When BaSrHf2O6 (P4/mmm) is calculated with PBEsol, the V/N is 14.0 A^3/atom.
We ran PW91 on HfSnO4 (Cmmm) and found that its V/N is 12.7 A^3/atom.
We ran r2SCAN on SrAl₂ZrO₆ (P4/mmm, no. 123) (at a pressure of 8 GPa) and found that its V/N is 9.7 A^3/atom.
When RuAl₂ (I4/mmm, no. 139) (+2% uniaxial strain parallel to [100]) is calculated with SevenNet-0 (machine-learned potential), the V/N is 14.1 A^3/atom.
When CaAl2SnO6 (R32) (at 10 GPa) is calculated with r2SCAN, the V/N is 9.5 A^3/atom.
We ran MACE-MPA-0 (machine-learned potential) on ordered W₀.₂₅Mo₀.₇₅N (P-6m2, no. 187) (+3% (0001) biaxial strain) and found that its V/N is 10.4 A^3/atom.
When TiNb₂Mo₃Co₇ (R3m, no. 160) is calculated with PBEsol, the V/N is 12.6 A^3/atom.
We ran r2SCAN on CsNa₂CuS₂ (P4mm, no. 99) and found that its V/N is 28.5 A^3/atom.